CaCdI4 in P2/m by PET-MAD-S 1.6+D3(BJ) (machine-learned potential) -> bulk modulus B 15 GPa
Al2NP in R3m by DFT (PBEsol) (remark: doubtful: it includes the strain energy of another functional's geometry) -> ΔE_f -0.69 eV atom⁻¹
ordered Zr0.5Ti0.5N in P-6m2, (11-20) face, 4.6 Å thick film by DFT (r2SCAN) -> work function 3.58 eV
PbSe2Sn in P4/nmm, (100) face, 8.7 Å thick film by DFT (PBE) -> CBM depth below vacuum 3.63 eV